Simulation summary

With DFT (r2SCAN), we obtain for the 180° (010) wall between ferroelectric domains of Pca21 orthorhombic HfO<sub>2</sub> (with the tetragonal pattern reversed and the polar layers shifted by half a cell, at -3% biaxial strain across the polar axis) (remark: not checked against measurements) a domain wall energy of 307.8 mJ/m², a barrier to translate the whole wall by one step with each O remaining in its original cation tetrahedron of 425.5 mJ/m² and a ΔP across the wall (O staying in its cation tetrahedron) of 124.2 μC/cm².